Simulation summary

WS₂ (tungsten disulfide), antimony replacing sulfur (Sb_S) in a sheet, in-plane biaxial strain ε = -2%, substitution fraction 1/24 by RPBE (remark: doubtful: it includes the strain energy of another functional's geometry) => substitution energy 2.54 eV